Computed values

At the r2SCAN on HSE06 geometries level, substitutional chlorine (Cl_Si) in silicon-I (charge 0, spin 1/2, about C1 symmetry, nucleus: Si with 3 Si at 2.30 to 2.31 Å, 4.35 Å from the atom with the most spin) (remark: may be spin-contaminated; rough, as it's sensitive to the k-mesh; the isotropic part lacks core polarization) shows an isotropic ²⁹Si hyperfine coupling a of -200 MHz and an axial ²⁹Si hyperfine coupling b (A∥ = a + 2b) of -50.3 MHz.
According to PBEsol on HSE06 geometries, the nitrogen-silicon pair (N_C–Si_C) in 4H-silicon carbide (4H polytype, charge 0, spin 1/2, on the hexagonal site of C and the quasi-cubic site of C, about Cs symmetry, nucleus: Si with 4 Si at 2.15 to 2.19 Å, part of the defect, 2.17 Å from the atom with the most spin) (remark: this charge is never the stable one; rough, as it's sensitive to the k-mesh; the isotropic part lacks core polarization) has an isotropic ²⁹Si hyperfine coupling a of -27.4 MHz and an axial ²⁹Si hyperfine coupling b (A∥ = a + 2b) of -1.17 MHz.
According to PBEsol on HSE06 geometries, the silicon-silicon pair (Si_N–Si_N) in β-silicon nitride [P63/m] (charge -1, spin 1/2, on the N site with 3 Si at a mean 1.73 Å and the N site with 3 Si at a mean 1.73 Å, about C1 symmetry, nucleus: Si with 3 N at 1.73 Å and 1 Si at 2.19 Å, 3.81 Å from the atom with the most spin) (remark: this charge is never the stable one; the isotropic part lacks core polarization) has an isotropic ²⁹Si hyperfine coupling a of -41.1 MHz and an axial ²⁹Si hyperfine coupling b (A∥ = a + 2b) of -1.55 MHz.
According to hybrid DFT (HSE06), Hf on Si's site next to S on O's site in α-quartz SiO2 [P3221] (charge +1, spin 1/2, about C1 symmetry, nucleus: Si with 3 O at 1.60 Å and 1 S at 2.13 Å, 2.13 Å from the atom with the most spin) (remark: the isotropic part lacks core polarization) has an isotropic ²⁹Si hyperfine coupling a of 26.5 MHz and an axial ²⁹Si hyperfine coupling b (A∥ = a + 2b) of 0.54 MHz.